r2SCAN+rVV10 predicts that one H2 molecule on free-standing monolayer h-BN with a single B vacancy (remark: r2SCAN+rVV10 missed its lab check on the few such cases measured; the molecule can also react with the sheet) has a ΔE_ads in the physisorption well (negative when bound) of -0.057 eV.
rev-vdW-DF2//r2SCAN+rVV10 gives AlCl3 adsorbed on AlN(10-10) whose surface Al and N atoms each bind a single F and a single H, respectively (non-dissociative adsorption, θ = 1.08 nm⁻²) (remark: not checked against measurements) an adsorption energy E_ads, with ½ E(Al2Cl6) as the adsorbate reference of -0.52 eV.